Computed values

1. Zr₃P₄ [I4̄3d, #220]: r²SCAN E_form -1.23 eV/atom
2. ZrHf₂GeO₈ [I4̄2m, #121]: HSE06@PBE calculated Eg^dir 6.459 eV
3. SrB₂O₃F₂ [P31m, #157]: SCAN+rVV10 mean atomic volume 9.7 A^3/atom
4. Li₁₂As₂BiP [Imm2, #44], -3.6% uniaxial strain along [010], other dimensions held: PBEsol+D3(BJ) calculated Eg^dir 1.292 eV
5. Pb3GeSn2 [P3m1]: PBEsol density of states within about 0.4 eV of the Fermi energy 0.279 states/eV per atom
6. CuFeAs₂O₆ [R3, #146]: PET-OMat-S (machine-learned potential) VRH shear modulus G 26.04 GPa, Hill Young's modulus EH 67.88 GPa, second-order elastic constant C11 131.4 GPa, second-order elastic constant C12 63.94 GPa, second-order elastic constant C13 18.61 GPa, second-order elastic constant C33 82.68 GPa
7. HfGeN₂O [Cc, #9], -1.5% biaxial strain in the (001) plane: HSE06 cell length a 10.02 Å, cell length b 6.076 Å, c-axis lattice parameter 5.481 Å, mass density 5.875 g cm⁻³, avg. NN distance rNN 1.810 Å, minimum first-shell distance around O 1.746 Å
8. NiPdFe₃Mn₃ [Cmcm, #63]: MS-PBEl (remark: doubtful: it includes the strain energy of another functional's geometry) total energy with respect to the C2/m-ordered phase -15.56 meV/atom